At the GAM level, Nb substituting for Ni in L12 Ni3Ge (Pm-3m) (1 in 24) shows a density of states within about 0.4 eV of the Fermi level of 0.713 states/eV per atom. According to r²SCAN-L, neutral $\mathrm{V_{Pd}}$ (13-fold site) in ordered PdGa$_{0.25}$Al$_{0.75}$ (#146) (32-site supercell) has a density of states within about 0.4 eV of the Fermi level of 0.295 states/eV per atom. At the HISS level, a neutral H interstitial in Cs2ZnF5 (P4/mmm) (32-atom cell) (remark: doubtful: the average over energy may be far from the value at the Fermi level itself, and can even change the other way) shows a density of states within about 0.4 eV of the Fermi level of 0.342 states/eV per atom. At the DFT-LDA level, $\mathrm{Ni_{Pt}}$ in Pt$_{6}$Ga$_{8}$Ge (#148) (1-in-12 replacement) shows a density of states within about 0.4 eV of the Fermi level of 0.221 states/eV per atom. At the DFT (r2SCAN) level, neutral $\mathrm{V_{Ba}}$ in BaPt$_{2}$Al$_{2}$ (#129) (30-site supercell) shows a density of states within about 0.4 eV of the Fermi level of 0.493 states/eV per atom. At the r²SCAN+SOC level, $\mathrm{Sb_{Bi}}$ in Ti$_{6}$NbBi (#38) (1-in-4 replacement) shows a density of states within about 0.4 eV of the Fermi level of 1.132 states/eV per atom. According to TM, ScHf2Fe9 (R-3m) (remark: doubtful) has a density of states within about 0.4 eV of the Fermi level of 1.101 states/eV per atom, a spin polarisation near the Fermi level of -5.03 % and a largest spin moment on one atom of 2.195 μB. According to HSEsol, LaCuZnGa$_{2}$ (#119) has a density of states within about 0.4 eV of the Fermi level of 0.327 states/eV per atom. According to DFT (PBEsol), $\mathrm{Al_{Pt}}$ (next to 9 Cu and 3 Pt) in PtCu (#26) (1-in-12 replacement) has a density of states within about 0.4 eV of the Fermi level of 0.601 states/eV per atom. At the vdW-DF3-opt2 level, PtZn$_{4}$Ag$_{4}$ (#8) (remark: doubtful: the cells may differ in a second way, such as a distortion that only some of them made, so their differences needn't come from the stated change) shows a density of states within about 0.4 eV of the Fermi level of 0.282 states/eV per atom. According to HSE12, Ta$_{2}$MoSi$_{2}$C$_{5}$ (#156) has a density of states within about 0.4 eV of the Fermi level of 0.286 states/eV per atom. At the mBEEF level, $\mathrm{C_{B}}$ in SrPt$_{2}$B (#153) (1-in-9 replacement) shows a density of states within about 0.4 eV of the Fermi level of 0.333 states/eV per atom. According to DFT (PBEsol), ordered Zr$_{2}$N$_{2}$Te$_{0.75}$Se$_{0.25}$ (#44) has a density of states within about 0.4 eV of the Fermi level of 0.096 states/eV per atom and an energy of mixing from Zr2N2Se and Zr2N2Te in the P63/mmc structure of 8.497 meV/atom. At the mBEEF level, Sr$_{2}$MgAg$_{3}$Bi$_{4}$ (#21) shows a density of states within about 0.4 eV of the Fermi level of 0.152 states/eV per atom. According to DFT (PBEsol), $\mathrm{Al_{Zn}}$ in Ti$_{5}$ZnGa$_{2}$ (#12) (1-in-4 replacement) has a density of states within about 0.4 eV of the Fermi level of 0.952 states/eV per atom. According to DFT (PBEsol), a neutral Cu vacancy in MgScNiCu (F-43m) (32-atom cell) has a density of states within about 0.4 eV of the Fermi level of 0.677 states/eV per atom.